We ran r²SCAN + T-matrix and Boltzmann transport on the H_i defect in monoclinic hafnia (P21/c) (defect charge -1, concentration 1e20 cm⁻³, carrier-phonon scattering not included) (remark: this method missed its lab check on dopants that give free carriers; the defect's scattering is probably a little low; the host's anharmonic force constants fit less well than usual) and found that its mean phonon-defect scattering rate from the force-constant change alone (1.5 THz) is 2.4 ns⁻¹, its mean phonon-defect scattering rate from the force-constant change alone (2 THz) is 13 ns⁻¹, its mean phonon-defect scattering rate from the force-constant change alone (3 THz) is 37 ns⁻¹, its mean phonon-defect scattering rate from the force-constant change alone (4 THz) is 41 ns⁻¹, its mean phonon-defect scattering rate from the force-constant change alone (6 THz) is 59 ns⁻¹ and its mean phonon-defect scattering rate from the force-constant change alone (8 THz) is 88 ns⁻¹. When cyclo[C(CH2CH3)(O)CCCHCH]* + O* → cyclo[C(CH2CH3)(O)CCCCH]* + OH* on Ru(10-15) is calculated with optB88-vdW//rev-vdW-DF2 (remark: not checked against measurements), the reaction energy (each species adsorbed separately) is 0.50 eV. We ran RPBE on rescaled r²SCAN geometries on a free-standing 0.61 nm diameter [100] nanowire of Cu (Fm-3m) (9 atoms per repeat, 300 K, current along the wire) (remark: not checked against measurements) and found that its ballistic conductance (Fermi level shifted by -0.2 eV) is 3.31 G₀, its ballistic conductance (Fermi level shifted by -0.1 eV) is 4.82 G₀, its ballistic conductance (Fermi level shifted by +0.1 eV) is 5.98 G₀ and its ballistic conductance (Fermi level shifted by +0.2 eV) is 6.01 G₀. We ran TASK on r²SCAN geometries on R3m InGaZnO4 with 11.1% of the In atoms replaced by Zr (1.4×10²¹ cm⁻³) (Ga/Zn layer-ordered crystal, periodic neutral dopants, pristine r2SCAN cell, no SOC) (remark: not checked against measurements) and found that its shift of the valence band edge on doping (aligned at the host's cores) is -0.011 eV, its spectral weight kept by the valence band edge is 98 %, its share of the valence band edge on Zr is 0.0 %, its shift of the conduction band edge on doping (aligned at the host's cores) is 0.029 eV, its spectral weight kept by the conduction band edge is 97 % and its share of the conduction band edge on Zr is 0.7 %. When the recoil ejection of SiCl from the surface of initially bare Si(100), with buckled dimers (p(2×2)), then modified (added Cl: 3.4 per nm²) (kick along the outward normal to the group SiCl as a whole, which has 3 Si-Si bonds to the surface and whose Si lies 1.94 Å below the highest atom, 1.18 nm² cell at 0 K, one trajectory after a recoil of 9.252 eV) is calculated with r²SCAN molecular dynamics, the magnetic moment within the SiCl's atomic spheres (at 119.84 fs) is 0.22 μB and the magnetic moment within the SiCl's atomic spheres (at 157.23 fs) is 0.29 μB. We ran DFT-PBEsol on wurtzite GaN with Sc on 16.7% of the cation sites ((0001) film at +1% biaxial strain, one quasi-random Ga40Sc8N48 cell, uniform polarization reversal through the layered hexagonal structure) and found that its spontaneous polarization (half the charge switched along c) is 121.8 μC/cm². We ran optB86b-vdW on r²SCAN geometries on vacancy-mediated migration of Ru in dititanium nitride (P42/mnm) (occupying the Ti lattice site, associated with a missing Ti atom) (remark: not checked against measurements; activation energies built on it missed their lab check) and found that its migration barrier (in all three dimensions) is 2.72 eV and its top of the highest hop in which the guest moves (above the lowest guest-vacancy pair) is 2.72 eV. When the gas-phase reaction AlBr3(C2H4) → AlBr3 + C2H4 is calculated with PBE0-D3(BJ) (remark: this method missed its lab check), the bond dissociation enthalpy at 298 K is 55.2 kJ/mol and the reaction entropy at 298 K and 1 bar is 135 J/(mol K).